Computed values

## rhombohedral Ti2Ge5C7 (R3m), ε_biax = -1.2% in the (0001) plane
r2SCAN+D3(BJ)-ATM results
volume: 12.0 Å3/atom

## monoclinic ordered CaHf0.5Zr0.5P2 (P2/m)
MS-PBEl results
DOS near EF (about ±0.4 eV): 0.131 states/eV per atom

## tetragonal SnAuAgIn (I-4m2)
MACE-MPA-0 (machine-learned potential) results
ΔHf: -0.02 eV atom⁻¹

## orthorhombic Ga3BP3Bi (Amm2)
rev-vdW-DF2 results
calculated Eg^dir: 0.324 eV

## orthorhombic Zr4LiCu (Cmmm)
HSE results
lowest Γ-point phonon frequency excluding acoustic modes (imaginary reported as negative): 108.8 1/cm

## orthorhombic SrPtSn3 (Fmm2)
HISS results
DOS near EF (about ±0.4 eV): 0.266 states/eV per atom

## rhombohedral SrNiH6 (R-3m)
AM05 results
remark: without LO-TO splitting
top zone-centre optical mode: 1985 1/cm

## hexagonal PtCu5 (P-62m)
GGA-PBEsol results
remark: without LO-TO splitting
top zone-centre optical mode: 246 1/cm

## tetragonal SrGeP2 (I-42d)
GGA-PBEsol results
electron effective mass: 0.37 m_0

## cubic Pd7Co (Fm-3m)
HSE results
calculated band gap: 0.00 eV

## trigonal BaBiAsO6 (P312)
MACE-MPA-0 (machine-learned potential) results
remark: without LO-TO splitting
top zone-centre optical mode: 598 1/cm

## rhombohedral Bi2S2Se (R-3m), +0.8% uniaxial deformation along [1-100]
HSE06+D3(BJ) results
volume: 25.7 Å3/atom

## cubic VSi (P213)
HSE results
volume: 12.9 Å3/atom

## monoclinic Tl2In3P3S3 (Pm)
B1WC results
remark: doubtful: it includes the strain energy of another functional's geometry
In5P3S3–Tl5P3S3 mixing energy (Pmm2 endmembers as reference): 4.676 meV atom⁻¹

## hexagonal W2P3 (P-6m2)
HSE12s results
calculated band gap: 0.00 eV

## Ga2Te5 (Cmc21)
r2SCAN+rVV10 results
volume: 32.3 Å3/atom